Calculations on rhombohedral Na₂SrPbBr₆ (R3) with TASK yield a conduction-band effective mass of 2.30 m_e. Calculations on Sc3Ag2Zn (P4/mmm) (on the lattice of Sc3Cu2Zn) with PBEsol (remark: without LO-TO splitting) yield a highest optical phonon frequency at Γ of 247 1/cm. Calculations on triclinic GaBrCl₂ (P1) (fixed InBrCl₂ cell) with rVV10 yield a computed VBM–CBM gap of 2.09 eV. With LDA, we obtain for monoclinic Au₂CdGeSe₂Te₂ (C2) a formation energy from the elements of 0.00 eV per atom. Calculations on gahnite (ZnAl₂O₄) with HSE06 yield a computed E_g^dir of 5.992 eV. With LDA, we obtain for 1T-VTe₂ (P-3m1) ((0001)-plane biaxial strain: -3%) (remark: doubtful) a wavenumber of the lowest-lying optical phonon at the Brillouin zone centre (negative if imaginary) of 109.2 1/cm. Calculations on tetragonal BaMgAsBr (P4/nmm) ((110)-plane biaxial strain: +2%) with PBEsol yield a static dielectric constant κ of 20.1. With vdW-DF2, we obtain for hexagonal LaSc₃ (P-6m2) a density of states within about 0.2 eV of the Fermi energy of 1.899 states/eV per atom and an average v_F of 1.764 10⁵ m/s. With OFR2, we obtain for tetragonal Ta₄WRu (P4/mmm) a density of states within about 0.2 eV of the Fermi energy of 0.510 states/eV per atom. With PBEsol, we obtain for tetragonal Cs₂SeF₂Cl₄ (I4/mmm) (uniaxial strain ∥ [110]: +0.75%) a computed VBM–CBM gap of 2.62 eV. Calculations on monoclinic Pd₄AuIn (C2/m) with r2SCAN (remark: without LO-TO splitting) yield a highest optical phonon frequency at Γ of 193 1/cm. Calculations on rhombohedral Zr₂ZnC (R-3m) with PET-MAD-S 1.6 (machine-learned potential) (remark: without LO-TO splitting) yield a highest optical phonon frequency at Γ of 536 1/cm.